Computed values

| Crystal | Symmetry | Functional | Bulk elastic modulus [GPa] |
|---|---|---|---|
| orthorhombic holmium aluminate | - | r²SCAN | 216 |
| Rh4Ge3Sb | Pm | r²SCAN | 166 |
| Cu2CdSiO4 | Pc | r²SCAN | 99 |
| LaHo2Si4 | Immm | r²SCAN | 95 |